DFT results

According to DFT (LDA), orthorhombic AuSnBi intermetallic in Fddd, no. 70 (remark: doubtful: it includes the strain energy of another functional's geometry) has an E_form of 0.0 eV atom⁻¹.